GaTaO4 [Pna21], (010) surface, 9.3 Å film
functional: DFT-r2SCAN
average distance from each atom to its closest neighbor: 1.895 Å
slab thickness between the outermost nuclei: 9.100 Å
minimum interatomic distance: 1.811 Å

AgMgZn2 [I-4m2, no. 119]
functional: DFT-r2SCAN
lattice parameter a: 4.170 Å
unit-cell edge length c: 7.384 Å
density: 6.802 g/cm3
average distance from each atom to its closest neighbor: 2.785 Å
minimum interatomic distance: 2.785 Å

VNbO4 [P2/c], (001) surface, 10.0 Å film
functional: DFT-r2SCAN
max. atomic spin moment m_s: 1.580 Bohr magnetons

Ca2Ge3Pd4Si [P-4m2, no. 115], neutral Ge-on-Ca antisite (Ge_{Ca}), 30-atom host supercell
functional: DFT-r2SCAN
density of states N(E) averaged over approximately E_F ± 0.4 eV: 0.425 states/eV per atom

AsGa3NP [Imm2, no. 44]
functional: DFT-PBEsol
elastic-constant Debye temperature T_D: 411.2 K

AlCo2Si [Fm-3m, no. 225]
functional: PET-OMat-S (machine-learned potential)
isotropic shear modulus μ (Hill approximation): 77.53 GPa
Hill-averaged Young's modulus: 205.7 GPa
C11: 256.5 GPa
C12: 167.7 GPa
C44: 112.6 GPa
polycrystalline Poisson's ratio ν (Hill average): 0.326

AlPt5Sn [P4/mmm, no. 123], neutral Al vacancy defect (Vac_{Al}), 28-atom host supercell
functional: DFT-HSE06
density of states N(E) averaged over approximately E_F ± 0.4 eV: 0.492 states/eV per atom

YLuSc2O6 [R3], neutral O vacancy (site 2 of 2), 40-atom cell
functional: DFT-r2SCAN
mean outward NN displacement Δr around the defect: 0.032 Å
greatest distance moved by any host atom: 0.048 Å